Simulation summary

- V_O–H complex near the a-SiO2/1L-MoS2 interface, in the amorphous SiO2, 1.8 Å away from interface 1: HISS (remark: one site in one model; not checked against measurements) Eb relative to an isolated H atom (positive if bound), EF at midgap of monolayer MoS2 2.75 eV
- diamond cubic Si, interstitial Rh atom, charge +1, spin 1, about Td symmetry, nucleus: Si with 4 Si at 2.35 to 2.36 Å, 4.54 Å from the atom with the most spin, mean of 12 alike: r2SCAN on HSE06 geometries N↑ − N↓ in the atom's Voronoi cell 0.021 electrons
- •In≡P2O dangling bond with an added H, near the Al2O3/InP(001) interface with In termination, 0.3 Å deep in InP, measured from interface 2, its cation-terminated (001) bottom face adjoining Al2O3: HISS (remark: one site in one model; shallow levels aren't counted; a lower structure may be missing; a form with H as a separate proton is probably lower) defect charge q stable over the whole InP bandgap 0.00 e
- alpha-Al2O3 (R-3c), N on O's site next to Zn on Al's site, in its lowest form at each charge: DD-r2SCAN (remark: the pair may not be bound; not checked against measurements) minimum eigenvalue of the elastic dipole tensor P(q = -2), electron chemical potential at the VBM (positive for a defect that expands the host) 4.5 eV, middle of the three eigenvalues of the elastic dipole P, charge state q = -2, Fermi level pinned at the VBM, P > 0 for expansion 23.4 eV, P1 in the -2 charge state for EF = Ev (elastic dipole principal values ordered P1 ≥ P2 ≥ P3, positive for dilatation of the crystal) 25.0 eV
- a-SiOCN (11 at.% H, Si40O40N18C10H14 supercell), reaction Si-C + CH3OH → Si-OCH3 + H-C of one molecule with one Si-C bond, at one 1.86 Å bond picked as typical, with the attacked Si bonded to 2 O, 1 N and 1 C, and the leaving C to 2 H and 2 Si at angles of 109°, 110° and 112° to the bond, before the molecule comes: r2SCAN+rVV10 (remark: the glass is a bond-switching model) net charge on the attacked Si by Bader partitioning 3.12 e, Bader effective charge of the departing C atom -1.48 e
- a free-standing (001) film of 6 cation layers cut from monoclinic (P21/c) ZrO2, 2×1 cell, bare, doped with 1 N for O and 1 F for O per 54 Å² cell, dopants in the middle layers: one-shot HSE06 on r2SCAN+rVV10 orbitals and geometries (remark: not checked against measurements) ΔE_sol for host + HF + NH3 → N-doped host + H2O 1.749 eV per N
- Zr diffusion along the coincidence interface of Cu(111) with C-terminated 3C-SiC(-1-1-1), lattices matched 13:9 by surface cells, in-plane rotation 13.9°, SiC lattice strained to fit by -1.4% and -1.4%: RPBE (remark: the same calculation in r2SCAN missed its lab check; an idealized interface) Q along [-101] (formation + migration) 1.51 eV, Q along [1-21] (formation + migration) 1.51 eV, minimum activation energy over directions, referenced to bulk diffusion 0.13 eV, activation energy in the easiest direction minus the bulk value, plus the segregation energy -1.82 eV
- bare hexagonal La2O3(0001), ordered monolayer of C6H6O (R-OH → RO* + H*, R = phenyl, H* on a surface anion), 3.74 molecules per nm², 2 per cell: rev-vdW-DF2 (remark: not checked against measurements; includes a rearrangement of the surface) per-molecule reaction energy ΔEr (from the uncoated surface and gaseous reactant, ΔEr < 0 favorable) -1.79 eV, grafting energy per unit area from the vapour onto the ungrafted surface (negative = favourable) -6.7 eV/nm²
- pristine AlN (10-10) facet, surface Al atom (bonded to H and 3 N; 0.1 Å above the adsorbate-free surface's top heavy atom) beside reacted SiH3(NiPr2) (split into C6H16NSi (on Al and N) and H (on Al)), surface coverage 1.08 nm⁻²: HSE06 ΔSCF on r2SCAN+rVV10 geometries (remark: its lab check passed, but had no case like this; its calibration, in a metal, may not carry over; other products may be lower) Al 2p3/2 core ionization energy (relative to the vacuum level of the surface with no adsorbate, calibrated using one experimental peak) 77.98 eV
- CH3CH2CH* → CH3CH2C* + H* on Si/Ti-terminated Ti5Si3(0001): RPBE//rev-vdW-DF2 (remark: the program warned about an electronic state) energy barrier for the surface reaction from the adsorbed initial state 0.53 eV
- beta-Si3N4 (P63/m, no. 176), complex formed by a C-for-Si substitution and a N vacancy, on N bonded to 3 Si at 1.73 Å on average, magnetization 0 μB per cell at charge +3 and 1 μB per cell at charge +2: HSE06 + one-dimensional multiphonon theory (remark: one charge is never the lowest (negative U); the carrier changes its orbital on the way; the repulsion is overstated; such values missed their lab check badly, and real capture can be far faster) direct MPE hole capture cross section at room temperature (initial charge +2) 8.8e-24 cm², direct MPE hole capture cross section at 450 K (initial charge +2) 1.5e-22 cm², nonradiative hole capture coefficient at room temperature, direct multiphonon emission, for a centre initially in charge state +2 1e-16 cm³/s, activation energy of the hole capture cross section near 300 K for charge state +2 0.20 eV
- amorphous 3:1:1 indium-gallium-zinc oxide, Zn atom (neighbours O at 1.91, 1.99 and 2.00 Å; H at 1.62 Å; nearest metal In at 3.01 Å; 1.62 Å from the defect) at an O vacancy with one H 3.9 Å away (charge -1; as H on metal; the missing O was bonded to 2 In and 1 Zn; the metals nearest to the vacant site are Ga at 1.1 Å, Zn at 1.8 Å, Zn at 2.0 Å, In at 3.3 Å and Zn at 3.4 Å): DFT-r2SCAN (remark: not checked against measurements; a learned potential made the glass; it may ionize in a larger cell; metals trap two of the electrons, and in HSE06 such forms are almost never as stable as charge +1; without the cell's charged background, about 0.2 eV higher per unit of positive charge; with the core hole its sign may differ) initial-state zinc 1s core-electron binding energy minus its mean value in the film without defects 0.43 eV, Zn 1s binding energy shift in the initial-state approximation, relative to the same atom without the defect 0.40 eV
- ZnO (P63mc, no. 186), nitrogen on the oxygen sublattice at a threading edge dislocation with b = 1/3⟨11-20⟩, Burgers vector 1/3⟨11-20⟩, line along [0001], glide plane (1-100), core structure: 8 ring, one defect per 10.4 Å of line: DFT-r2SCAN dNN(N) at the dislocation core, q = -1 2.01 angstrom, Löwdin atomic charge of N at the dislocation core (defect charge state -1) -1.60 e, distance r from the core center, most stable site, charge state -1 2.1 angstrom, ΔV/V (Voronoi) of its most favorable site in the clean core (q = -1) 8.7 %
- gas-phase abstraction Ru(cod)(CO)3 + O → Ru(cyclo[CH2CH2CHCHCH2CHCHCH])(CO)3 + OH, cod: 1,5-cyclooctadiene: transition-state theory with Eckart tunneling on r2SCAN-D4//ωB97X-D3(BJ) (remark: not checked against measurements; in ωB97M-V at 300 °C it's limited by collisions, so only an upper bound; overstated, as the saddle lies below the reactants; the pair may be trapped as a complex) log10 k at 100 °C (high-pressure limit, k in cm³ molecule⁻¹ s⁻¹) -9.2, log10 k at 200 °C (high-pressure limit, k in cm³ molecule⁻¹ s⁻¹) -9.2, log10 k at 300 °C (high-pressure limit, k in cm³ molecule⁻¹ s⁻¹) -9.2, log10 k at 400 °C (high-pressure limit, k in cm³ molecule⁻¹ s⁻¹) -9.1
- the reactant complex of the gas-phase protolysis Ti(OH)2F2 + H2O → Ti(OH)3F + HF, singlet: ωB97M-V//ωB97X-D3(BJ) (remark: not checked against measurements) H_rel (298 K, separated reactants as zero) -40.4 kJ/mol
- HfO2 (amorphous, 6.7 surface F per nm²), surface Hf atom (bonded to 3 O and 3 F, and to O of the adsorbate; 2.6 Å below the adsorbate-free surface's top heavy atom) beside intact adsorbed HCOOH, surface coverage 0.84 nm⁻²: PBEsol ΔSCF on r2SCAN+rVV10 geometries (remark: its lab check passed, but had no case like this; one small patch, and a learned potential made the glass; the surface is metastable, as it has a lower form; at best metastable, as a reacted form is lower; a bond of the surface opens; less sure for a transition metal in a compound) Hf 4f7/2 chemical shift referenced to the substrate's own Hf 4f7/2 line 0.61 eV
- CH2C(O)CHCO + O → CHC(O)CHCO + OH reaction with all species adsorbed on Rh(100): RPBE//rev-vdW-DF2 (remark: not checked against measurements) energy of reaction with all species adsorbed separately 0.18 eV
- amorphous In-Zn-O with In:Zn = 2:1, Zn atom (bonded to 4 O; 2.95 Å from the defect) at interstitial H (charge +1; as a hydroxyl; nearest metals Zn at 2.4 Å, Zn at 2.5 Å, Zn at 2.5 Å, In at 2.8 Å and Zn at 2.9 Å): HSE06 on r2SCAN geometries (remark: such values missed their lab check; a learned potential made the glass) ⁶⁷Zn quadrupole coupling C_Q (eQV_zz/h) 26.5 MHz
- Sb2Te3, lattice Te atom given an initial recoil energy, tetradymite structure, 6 bonded Sb neighbours, 140-atom simulation cell, 0 K, lattice from r2SCAN+rVV10, PKA velocity along [-0.35 1 -0.65 0.03], misaligned 36° from the nearest bond direction, straight-line closest approach 0.9 Å to the Te atom 4.2 Å downstream, single MD trajectory after a 10.9 eV recoil: r2SCAN molecular dynamics recoil atom kinetic energy after 7.97 fs 10.68 eV, recoil atom kinetic energy after 10.77 fs 10.49 eV, recoil atom kinetic energy after 16.46 fs 9.89 eV, recoil atom kinetic energy after 25.39 fs 8.36 eV, recoil atom kinetic energy after 35.35 fs 6.09 eV, recoil atom kinetic energy after 51.97 fs 3.26 eV
- amorphous 2:3:1 indium-gallium-zinc oxide, In atom (bonded to 6 O at 2.08 to 2.30 Å), pristine, quenched model 5: HSE06 on r2SCAN geometries (remark: such values missed their lab check, which had only other elements; a learned potential made the glass; the sign means little, as η is near 1) nuclear quadrupole interaction constant C_Q(¹¹⁵In) -270 MHz
- clean (111) surface of copper, O atom (bonded to C and Sn, and to Cu of the surface; one of 2 alike) of intact adsorbed Sn(OMe)4, surface coverage 1.14 nm⁻²: r2SCAN+rVV10 (remark: partly dissociated, with a bond stretched by over 18%) internuclear distance of the oxygen-carbon bond 1.42 angstrom, internuclear distance of the oxygen-tin bond 2.16 angstrom, O–Cu bond length to the surface 2.02 angstrom, z − z(top heavy atom of the adsorbate-free surface) 2.1 angstrom
- the gas-phase silylation Ni(CH2CHCH2)Cp + SiHCl3 → Ni(SiCl3)Cp + CH3CHCH2: PBE0-D3(BJ)//ωB97X-D3(BJ) (remark: not checked against measurements; part of the path wasn't followed, so the barrier may be higher) enthalpy of activation at 298 K (singlet pathway, from separated reactants) 44.8 kJ/mol
- bare TiN(100), reaction SiH2Cl2 → SiH2Cl* + Cl* (dissociative adsorption), 1.16 nm² cell: r2SCAN+rVV10 (remark: its electronic state is in doubt) TS bond length of the Si–Cl bond that is cleaved 3.91 angstrom, lower bound on the magnitude of the imaginary frequency at the transition state 60 cm-1
- an In vacancy with added 2 H near the interface of amorphous HfO2 on amorphous In2O3, 0.8 Å into the amorphous In2O3 from interface 1: TASK (remark: one site in one model; a metastable level in HSE06; the glass itself may hold the carrier; involves a charge at which the stack's own anions bond to each other; the same calculation in HSE06 missed its lab check) +1/0 CTL referenced to the VBM of amorphous In2O3 0.34 eV